## bare (111) face of copper, reaction HfCl4 → HfCl4* (between the inhibitors) at a full inhibitor layer of phenylphosphonic acid (bound by PhPO3H2 → PC6H6O3* + ½ H2; 4.7 per nm²), less one molecule per cell,, supercell area of 1.48 nm²
rev-vdW-DF2//r2SCAN+rVV10 results
remark: not checked against measurements; the inhibitors move aside, over an unknown barrier; the top may be a constrained point on the way into the layer
transition-state level, with the zero of energy at the separated reactants: -0.06 eV
energy barrier with respect to the adsorbed state: 0.42 eV

## bare (110) face of tungsten, reaction MoO2(acac)2 → MoO(acac)2* + O* (MoO2(acac)2 = bis(acetylacetonato)dioxomolybdenum) at a full inhibitor layer of butanethiol (bound by BuSH → C4H9S* + ½ H2; 6.1 per nm²), less one molecule per cell,, supercell area of 1.48 nm²
rev-vdW-DF2//r2SCAN+rVV10 results
remark: not checked against measurements; the inhibitors move aside, over an unknown barrier; the reference layer relaxed to a lower form; the top may be a constrained point on the way into the layer
transition-state level, with the zero of energy at the separated reactants: 2.74 eV
increase in TS energy caused by the inhibitor, relative to the uninhibited surface, each at its best site: 8.24 eV

## amorphous HfO2 with 6.7×10¹⁴ OH/cm², reaction MoO2Cl2 → MoO2Cl* + Cl* at a full inhibitor layer of acetylacetone (enol) (bound by Hacac + OH* → C5H7O2* + H2O; 3.3 per nm²), less one molecule per cell,, supercell area of 1.19 nm²
r2SCAN+rVV10 results
remark: not checked against measurements; one patch of a glass that a learned potential made; the inhibitors move aside, over an unknown barrier; the top may be a constrained point on the way into the layer; the top of the way in, as none of the reaction's own was located
transition-state level, with the zero of energy at the separated reactants: -0.28 eV
increase in TS energy caused by the inhibitor, relative to the uninhibited surface, each at its best site: 1.46 eV

## pristine TiN(100), reaction Ru(tmm)(CO)3 → Ru(tmm)(CO)2* + CO* (Ru(tmm)(CO)3 = tricarbonyl(trimethylenemethane)ruthenium) at a full inhibitor layer of phenol (bound by phenol → C6H5O* + ½ H2; 5.6 per nm²), supercell area of 1.78 nm²
rev-vdW-DF2//r2SCAN+rVV10 results
remark: not checked against measurements; a surface atom is drawn up, over an unknown barrier; from a constrained structure, not a true saddle
transition-state level, with the zero of energy at the separated reactants: 5.71 eV
energy barrier with respect to the adsorbed state: 6.07 eV
increase in TS energy caused by the inhibitor, relative to the uninhibited surface, each at its best site: 6.01 eV

## Ru(0001) with O adatoms occupying 25% of the hcp hollow sites in a (2×2) array, reaction [C6H5N]H* + Hf(NMe2)4 → [C6H5N]Hf(NMe2)3* + HNMe2 (Hf(NMe2)4 = tetrakis(dimethylamido)hafnium) at a full inhibitor layer of aniline (bound by aniline → C6H6N* + ½ H2; 4.0 per nm²), supercell area of 1.76 nm²
rev-vdW-DF2//r2SCAN+rVV10 results
remark: not checked against measurements; from a constrained structure, not a true saddle
transition-state level, with the zero of energy at the separated reactants: 3.78 eV
energy barrier with respect to the adsorbed state: 4.39 eV

## amorphous SiO2 with 4.1×10¹⁴ OH/cm², reaction O-[C3H9Si]* + GaMe3 → O-GaMe2* + [C3H9Si]Me (GaMe3 = trimethylgallium) at a full inhibitor layer of (dimethylamino)trimethylsilane (bound by SiMe3(NMe2) + H* → SiC3H9* + C2H7N; 2.8 per nm²), less one molecule per cell,, supercell area of 1.45 nm²
ωB97M-V//r2SCAN+rVV10 results
remark: not checked against measurements; one patch of a glass that a learned potential made; the slab has a lower form
transition-state level, with the zero of energy at the separated reactants: 1.52 eV
energy barrier with respect to the adsorbed state: 2.19 eV